Formula & Case & Method & Remark & Result \\
\hline
bare (111)-oriented palladium surface & Cl atom (bonded to 3 Pd of the surface) of reacted SiCl4 (split into Cl3Si (on Pd) and Cl (on Pd)), adsorbate coverage of 0.95 per nm² & RPBE ΔSCF on r2SCAN+rVV10 geometries & its lab check passed, but had no case like this; other products may be lower & Cl 2p3/2 core-level binding energy relative to E_F (calibrated against one experimental peak) 198.09 eV \\
bare Co(0001) & Cl atom (in AlCl2; bonded to Al, and to 3 Co of the surface) of the adsorbed product of the step AlCl3 → AlCl2* + Cl*, coverage 1.19 per nm² & PBEsol ΔSCF on r2SCAN+rVV10 geometries & its lab check passed, but had no case like this; the product may have lower forms & Cl 2p3/2 core-level binding energy relative to E_F (calibrated against one experimental peak) 199.01 eV \\
α-quartz SiO2(10-10) carrying 7.6 nm⁻² of vicinal silanols & Cl atom (bonded to Hf; 4.6 Å above the adsorbate-free surface's top heavy atom) of intact adsorbed HfCl4, adsorbate coverage of 0.76 per nm² & HSE06 ΔSCF on r2SCAN+rVV10 geometries & its lab check passed, but had no case like this & Cl 2p3/2 binding energy (referenced to the vacuum level of the adsorbate-free surface, calibrated to one measured line) 204.55 eV \\
bare 2×2 adatom–rest-atom reconstructed (111) face of Si & Cl atom (bonded to Hf, and to Si of the surface) of intact adsorbed HfCl4, adsorbate coverage of 0.65 per nm² & r2SCAN ΔSCF on r2SCAN+rVV10 geometries & its lab check passed, but had no case like this; the real surface's full reconstruction is left out; partly dissociated, with a bond stretched by over 18%; at best metastable, as a reacted form is lower & Cl 2p3/2 binding energy (referenced to the vacuum level of the adsorbate-free surface, calibrated to one measured line) 204.15 eV \\